bare β-Si3N4(0001), band of the N-C stretch of CH3 bonded to N (mixed with the C-C stretch of CH3 bonded to C; the lower in wavenumber of 2 such; one mode per cell) at the reacting site after the step Hf(NEtMe)4 → Hf(NEtMe)3* + NEtMe*, 1.5 nm² cell by DFT (PBEsol) (remark: such values missed their lab check in r2SCAN+rVV10; the product may have lower forms) -> vibrational frequency in the harmonic approximation 993 cm-1
splitting of adsorbed SiBr2CH3 into adsorbed SiBrCH3 and one bromine adatom on the silicon-terminated (10-11) plane of hexagonal MoSi2 by optB88-vdW//rev-vdW-DF2 (remark: not checked against measurements; the surface itself rearranges) -> reaction energy for separately adsorbed reactants and products -0.80 eV
the reaction CH3OH* → CH3O* + H* on Mo(110) precovered with 2.3 (EtCp) per nm², 1.75 nm² cell by RPBE//rev-vdW-DF2 (remark: it binds differently on the clean surface; the clean surface's cell may differ in width) -> ΔEa,app (covered − clean), with gas-phase reference states 0.78 eV
N dopant at the O site of amorphous Ga-Zn-O with cation ratio Ga:Zn = 1:1, at an O site with original Ga–O bond lengths of 1.85, 1.86 and 1.87 Å by HISS (remark: a learned potential made the glass; not checked against measurements, and a related check on crystals missed; a single hole may be bound too weakly; one site in one model) -> effective U parameter (correlation energy) 0.54 eV
4H-silicon carbide (No. 186), germanium–boron complex (Ge_Si–B_C), 4H stacking, q = -1, on lattice sites C (4 × Si, d = 1.89 Å) and Si (4 × C, d = 1.89–1.90 Å) by DFT (r2SCAN) (remark: such values missed their lab check; the frozen core may make Si's shifts 10 to 20% too large) -> initial-state chemical shift of the Si 2p binding energy with respect to the defect-free host, averaged over 3 atoms located 2.4 Å from the center of the defect -1.10 eV, initial-state Si 2p core-level shift ΔEB with respect to the perfect crystal for the atom at 3.0 Å from the defect centre -0.39 eV, initial-state chemical shift of the Si 2p binding energy with respect to the defect-free host, averaged over 2 atoms located 3.2 Å from the center of the defect -0.39 eV, initial-state chemical shift of the Si 2p binding energy with respect to the defect-free host, averaged over 2 atoms located 3.9 Å from the center of the defect -0.41 eV
the reaction Ru(Cp)* → Ru(cyclo[CCHCHCHCH])* + H* on Al/Ru-terminated RuAl(110) by harmonic transition-state theory on RPBE//rev-vdW-DF2 (remark: an adsorbate's ring lies on the surface, and has nearly left its metal) -> log10 of the reverse reaction rate per site in s⁻¹ at unit coverages and 300 °C 6.7
hexagonal zirconium diboride (No. 191), Mn in solid solution, chemical-potential range limited by precipitation of the pure elements or by vacancies forming spontaneously, without other compounds as competing phases by DFT (r2SCAN) (remark: this method missed its lab check; may not be converged with the cell's size; this route is in doubt) -> activation energy for Zr-vacancy-mediated diffusion at equilibrium under Zr-rich conditions, referenced to the most stable site 10.30 eV, Q (V_Zr mechanism, equilibrium, B-rich, from the most stable site) 7.10 eV
amorphous In-Ga-Zn oxide (In:Ga:Zn = 2:1:2), Zn atom (bonded to 3 O; to 4 O without the defect; 2.34 Å from the defect) at an O vacancy holding two H (charge +2; as one H on metal and a hydroxyl; the missing O was bonded to 2 In and 1 Zn; nearest metals In at 1.8 Å, Zn at 2.5 Å, Zn at 2.7 Å, In at 2.8 Å and Zn at 3.2 Å) by LAK on r²SCAN geometries (remark: such values missed their lab check; a learned potential made the glass; the structure isn't a minimum in HSE06; includes a lasting rearrangement of the glass) -> ⁶⁷Zn quadrupolar coupling constant C_Q 51.9 MHz
monoclinic hafnium dioxide (No. 14), hydrogen–calcium complex (H_i–Ca_Hf), lowest-energy structure taken separately for each charge by hybrid DFT (HSE06) (remark: the pair may not be bound; not checked against measurements) -> ε(-1/-3) − E_VBM at ΔV/V = -1.5% (hydrostatic) 4.655 eV, ε(-1/-3) − E_VBM at ΔV/V = +1.5% (hydrostatic) 4.572 eV, (-1/-3) charge transition level above the VBM at +2% biaxial strain in the (001) plane 4.526 eV, ε(-1/-3) − E_VBM under [100] uniaxial stress at -1% strain 4.639 eV, ε(-1/-3) − E_VBM under [100] uniaxial stress at +1% strain 4.566 eV
Pca2₁ Hf0.5Zr0.5O2 with 6.25% Tm on cation sites, compensated by vacancies on 1.56% of O sites, zero external stress, random alloy modelled by one Hf15Zr15Tm2O63 SQS by r²SCAN+rVV10 (remark: not checked against measurements) -> a-axis lattice constant 5.259 Å, unit-cell dimension along the b axis 5.052 Å, unit-cell parameter c 5.088 Å
elementary step cyclo[CCHCHCHCHCH]* → cyclo[CCCHCHCHCH]* + H* on the Ir(100) surface by harmonic transition-state theory on r²SCAN+rVV10//rev-vdW-DF2 (remark: the same calculation in rev-vdW-DF2 missed its lab check on barriers) -> log10 kf(200 °C) in s⁻¹ 10.4, log10 kf(300 °C) in s⁻¹ 11.0, log10 kf(400 °C) in s⁻¹ 11.3, log10 of the reverse reaction rate per site in s⁻¹ at unit coverages and 300 °C 6.6
diamond cubic silicon, chlorine–selenium complex (Cl_i–Se_Si), lowest-energy structure taken separately for each charge by DD-r²SCAN -> algebraically smallest eigenvalue of Pij, the elastic dipole tensor, in the 0 charge state (positive if the crystal expands) 4.2 eV, second-largest principal component of the elastic dipole tensor for charge state 0 (positive if the defect expands the lattice) 5.0 eV, highest principal component of the elastic dipole tensor, P_max (charge state 0, positive for expansion of the host) 31.6 eV
cubic platinum dialuminide (No. 225), vacancy-assisted chromium migration, on the Al sublattice, in a pair with one Al vacancy by RPBE on r²SCAN geometries (remark: not checked against measurements; activation energies built on it missed their lab check) -> barrier to long-range 3D migration 0.87 eV, highest saddle-point energy for solute jumps, relative to the most stable solute–vacancy pair 0.68 eV
amorphous In-Zn oxide (In:Zn = 1:2), O atom (bonded to 4 Zn; to 3 Zn without the defect; 3.94 Å from the defect) at an O vacancy with one H 4.2 Å away (charge -1; as H on metal; the missing O was bonded to 2 In and 2 Zn; the metals nearest to the vacant site are In at 1.6 Å, Zn at 2.0 Å, Zn at 2.5 Å, In at 3.1 Å and Zn at 3.3 Å) by HSE06 on r²SCAN geometries (remark: such values missed their lab check; a learned potential made the glass; it may ionize in a larger cell; metals trap two of the electrons, and in HSE06 such forms are almost never as stable as charge +1) -> ¹⁷O quadrupolar coupling constant C_Q 3.56 MHz
an NbOI2-type monolayer of NbOFCl (Cl and F on alternate bridges, with the metals paired across Cl), relaxed from a polar start by HSE06 on r²SCAN+rVV10 geometries (remark: not checked against measurements; another form is lower than the polar one) -> valence band maximum relative to the vacuum above (at X) -6.488 eV, conduction band minimum at Y relative to the top vacuum level -4.748 eV
a single Ni adatom on monolayer 1T-HfSe2 by DFT (PBEsol) (remark: the same calculation in r2SCAN+rVV10 missed its lab check on barriers) -> adatom migration barrier for hopping in the most favorable direction 1.035 eV
α-cristobalite SiO2(101) with 4.9 Q³ silanols/nm², surface O atom (bonded to H and Si, and to Cu of the adsorbate; 0.1 Å above the adsorbate-free surface's top heavy atom) beside the adsorbed product of the step O-Cu(hfac)* + HCOOH → O-Cu(O2CH)* + Hhfac (earlier: Cu(hfac)2 binds at O-H and loses hfac as Hhfac), areal coverage of 0.61 per square nanometer by HSE06 ΔSCF on r²SCAN+rVV10 geometries (remark: its lab check passed, but had no case like this; the product may have lower forms) -> O 1s core-level binding energy (CLBE, from the surface's pre-adsorption vacuum level, aligned to one measured peak) 539.67 eV, binding energy offset of the oxygen 1s photoemission peak from the substrate's own peak 1.72 eV
gaseous SiMe3(OCH2CF3), name: trimethyl(2,2,2-trifluoroethoxy)silane by G0W0@ωB97X-D3(BJ)//ωB97X-D3(BJ) (remark: not checked against measurements) -> binding energy of occupied level 24 counted down from the HOMO, degenerate levels counted once 38.3 eV, binding energy of occupied level 25 counted down from the HOMO, degenerate levels counted once 40.9 eV
gaseous Y(NH2)(OEt)2, name: amidodiethoxoyttrium by ωB97M-V//ωB97X-D3(BJ) -> energy change on structural relaxation of the cation after vertical ionization -0.75 eV, E(anion, optimized) − E(anion, neutral geometry) -0.18 eV
gaseous CoCp(PF3), name: (cyclopentadienyl)(trifluorophosphine)cobalt by ωB97M-V without VV10//ωB97X-D3(BJ) (remark: not checked against measurements) -> mean static electronic polarisability 15.6 Å^3
gas-phase abstraction Rh(C2H4)2(acac) + NH2 → Rh(CH3C(O)CHC(CH2)O)(C2H4)2 + NH3, acac: acetylacetonate by PBE0-D3(BJ)//ωB97X-D3(BJ) (remark: the same calculation in ωB97M-V missed its lab check on activation energies) -> enthalpic barrier at 298 K from infinitely separated reactants along the doublet reaction path 10.3 kJ mol⁻¹
the gas-phase dissociative electron attachment e⁻ + SnCl2(SMe2) → SnCl2⁻ + Me2S by CCSD(T)//ωB97X-D3(BJ) (remark: not checked against measurements) -> thermodynamic threshold energy at 0 K -0.75 eV
Ge(111) surface with each topmost Ge atom bonded to one H atom, etch step (*Ge)SiHCl2 + H2O(g) → *GeH + SiHCl2(OH)(g) (H2O breaking the last Si-Ge back bond), 1.25 nm² slab model by transition-state theory on HSE06-D3(BJ)//r²SCAN+rVV10 with a ωB97M-V cluster correction (remark: r2SCAN+rVV10 missed its lab check on barriers) -> log₁₀ of the barrier-crossing rate (s⁻¹ per free site) from the gas phase at 25 °C and 1 Torr -19.3, log₁₀ of the barrier-crossing rate (s⁻¹ per free site) from the gas phase at 250 °C and 1 Torr -10.1, log₁₀ of the barrier-crossing rate (s⁻¹ per free site) from the gas phase at 600 °C and 1 Torr -5.2, log10(k/s⁻¹) for barrier crossing from the adsorbed state at 25 °C -12.9
non-crystalline In-Zn oxide of metal composition In:Zn = 5:1, In atom (bonded to 6 O at 2.10 to 2.33 Å), pristine, quenched model 7 by DFT (r2SCAN) (remark: such values missed their lab check, which had only other elements; a learned potential made the glass) -> indium-115 quadrupolar coupling C_Q -165 MHz, EFG asymmetry parameter η 0.38